At the PET-MAD-S 1.6 (machine-learned potential) level, a 2D sheet of Hf₄Zr₂Se₁₁S shows a mixing enthalpy ΔH_mix with respect to Hf₂ZrS₆ and Hf₂ZrSe₆ in the same 2D structure of -0.063 meV atom⁻¹.